DFT results

| compound | space group | case | method | remark | result |
|---|---|---|---|---|---|
| In$_3$AlAs$_2$Sb$_2$ | #25 | - | GAM | - | wavenumber of the lowest-lying optical phonon at the Brillouin zone centre (negative if imaginary) 41.48 cm^-1 |
| Ga$_3$AlSbP$_3$ | #6 | - | HSE06 | - | computed bandgap energy 1.03 eV |
| FrLuO$_2$ | #194 | - | r2SCAN | - | wavenumber of the lowest-lying optical phonon at the Brillouin zone centre (negative if imaginary) 32.83 cm^-1; mean electronic dielectric constant ε$_∞$ 4.148; directionally averaged long-wavelength refractive index 2.037; n$_e$ − n$_o$ -0.074 |
| HfZr$_2$NbN$_4$ | #139 | - | PBEsol+DMFT | - | maximum long-time d-shell magnetic moment in the paramagnetic phase 0.146 Bohr magnetons; largest instantaneous d-shell moment m$_{inst}$ 1.618 Bohr magnetons; quasiparticle mass enhancement 1.062 |
| SiSn | #186 | -1% biaxial strain in the (0001) plane | r2SCAN | without LO-TO splitting | ω$_{max}$(Γ) 356 cm^-1 |
| Ca$_6$Se$_3$O$_2$ | #12 | +1% biaxial strain in the (001) plane | vdW-DF2 | - | computed lowest direct bandgap 0.658 eV |
| WSnPtS$_6$ | #8 | - | rVV10 | doubtful | near-Fermi-level density of states (DOS, window half-width ≈ 0.2 eV) 0.306 states/eV per atom |
| MoRuIrO$_6$ | #156 | -1% biaxial strain in the (0001) plane | HSE06 | - | near-Fermi-level density of states (DOS, window half-width ≈ 0.2 eV) 0.158 states/eV per atom; electron spin polarization in an energy window around E$_F$ 17.25 %; largest local magnetic moment (spin contribution) 1.394 Bohr magnetons; E(ε) − E(0) 3.716 meV per atom; average in-plane stress (σ$_{xx}$ + σ$_{yy}$)/2 (tensile > 0) -6.396 GPa |
| LaCo$_2$Al | #166 | - | r2SCAN | - | wavenumber of the lowest-lying optical phonon at the Brillouin zone centre (negative if imaginary) 62.66 cm^-1 |
| ZrVAs$_2$ | #186 | on the lattice of ZrTiAs2 | HSE06 | - | near-Fermi-level density of states (DOS, window half-width ≈ 0.2 eV) 0.241 states/eV per atom; electron spin polarization in an energy window around E$_F$ -9.77 %; largest local magnetic moment (spin contribution) 2.370 Bohr magnetons |
| RbKLi$_2$Se$_2$ | #99 | +1.5% biaxial strain in the (110) plane | LDA | - | E(ε) − E(0) 2.027 meV per atom; average in-plane stress (σ$_{xx}$ + σ$_{yy}$)/2 (tensile > 0) 0.889 GPa |
| SnSH$_2$ | #8 | - | rev-vdW-DF2 | - | volume per atom 22.8 Å³/atom |